DFT results

| compound | case | theory | remark | net number of unpaired spins (0.45 Å apart) | net number of unpaired spins (1.6 Å apart) | net number of unpaired spins (1.8 Å apart) | net number of unpaired spins (2 Å apart) |
|---|---|---|---|---|---|---|---|
| an isolated pair of neutral Te and W atoms | lowest electronic state found, spin-unrestricted | scalar-relativistic PBE0 | unlike r2SCAN's | 2 | 2 | 2 | 2 |